DFT results

amorphous-phase InGaZnO₄, O atom (bonded to 1 In, 1 Ga and 1 Zn; 2.93 Å from the defect) at an O vacancy holding two H (charge +2; as one H on metal and a hydroxyl; the missing O was bonded to 3 In; nearest metals In at 2.0 Å, In at 2.1 Å, In at 2.3 Å, Zn at 3.1 Å and In at 3.2 Å) by r²SCAN (remark: not checked against measurements; a learned potential made the glass; without the cell's charged background, about 0.2 eV higher per unit of positive charge; with the core hole its sign may differ) => initial-state O 1s core-level binding energy shift relative to the O average in the defect-free film 0.14 eV, O 1s binding energy shift without final-state effects, relative to the same atom in the absence of the defect 0.14 eV